DFT results

crystal; symmetry; case; theory; remark; E_a(Zr, ⊥ c, 300 °C) for net transport, non-tracer [eV]; log10[D_Zr (cm² s⁻¹)] for net mass transport, not tracer diffusion, at 100 °C, ⊥ c; log10[D_Zr (cm² s⁻¹)] for net mass transport, not tracer diffusion, at 300 °C, ⊥ c; log10[D_Zr (cm² s⁻¹)] for net mass transport, not tracer diffusion, at 400 °C, ⊥ c; in-plane (basal) D_0 for net mass transport of Zr, non-tracer [cm²/s]; ΔV* for Zr diffusion ⊥ c (net transport, not tracer) [atomic volumes]
Al3Zr; I4/mmm; D0_23 structure, 0.2 at.% excess Zr; r2SCAN + transition-state theory with r2SCAN vibrations; "this method missed its lab check on diffusion in compounds; a lower path may exist"; 2.35; -36.4; -25.3; -22.3; 2e-05; 0.83